Simulation summary

## Ca2C2H (space group C2/c)
DFT-r2SCAN results
formation energy: -0.27 eV/atom

## Al9MgSc2 (space group P4/mmm)
DFT-r2SCAN results
formation energy: -0.30 eV/atom

## SnNb2C (space group C2/m)
DFT-r2SCAN results
formation energy: -0.43 eV/atom

## Ir5CrSc2B2 (space group P4/mbm)
DFT-r2SCAN results
formation energy: -0.79 eV/atom

## CuLi3S2 (space group Ibam)
DFT-r2SCAN results
formation energy: -1.18 eV/atom

## Pt5Cu6Ag (space group Cmmm)
DFT-r2SCAN results
formation energy: -0.12 eV/atom

## LaY4Sc2 (space group P1)
DFT-r2SCAN results
formation energy: 0.08 eV/atom

## Sr2InSn (space group P4/mmm)
DFT-r2SCAN results
formation energy: -0.60 eV/atom

## Na4Y3PuSe8 (space group R-3m)
r2SCAN+rVV10 results
formation energy: -1.94 eV/atom

## NiCo5Hf6 (space group Immm)
DFT-r2SCAN results
formation energy: -0.39 eV/atom

## Pu2NpK2S6 (space group C2/m)
r2SCAN+rVV10 results
formation energy: -1.93 eV/atom

## Mn2BaTl3F9 (space group P-3m1)
r2SCAN+U results
formation energy: -2.75 eV/atom